Simulation summary

In₂Ga₂AlP₅ in Imm2
functional: LMBJ
theoretical VBM–CBM gap: 2.32 eV

In₂AlGaN₃P in Cm
functional: PBEsol
theoretical VBM–CBM gap: 0.00 eV

Ga3NPSb in P3m1, at 4 GPa
functional: HSE06
theoretical VBM–CBM gap: 0.00 eV

Cd₃PbSn₂Se₄Te₂ in C2
functional: HSE06
theoretical VBM–CBM gap: 0.38 eV

Na2AgAs in Cmcm, on the lattice of Na2AgSb
functional: HSE06
theoretical VBM–CBM gap: 1.03 eV

HPbSeCl in C2/m, +1.5% (001) biaxial strain
functional: rVV10
theoretical VBM–CBM gap: 1.59 eV

Zr₃N₂ in R-3m, uniaxially strained by -2.4% along [1-100]
functional: r2SCAN+SOC
theoretical VBM–CBM gap: 0.00 eV

B₂AsN in P-4m2
functional: HISS
theoretical VBM–CBM gap: 1.22 eV